Calculated properties

Calculations on Ta (Im3̄m) with RPA@r2SCAN yield a relative total energy (Pm3̄n phase taken as zero) of -40.51 meV per atom.
With rSCAN, we obtain for face-centered cubic Co (remark: doubtful: it includes the strain energy of another functional's geometry) a relative total energy (Pm3̄n phase taken as zero) of -86.42 meV per atom.
Calculations on hcp W with PET-OMat-S (machine-learned potential) yield a relative total energy (Pm3̄n phase taken as zero) of 391.4 meV per atom.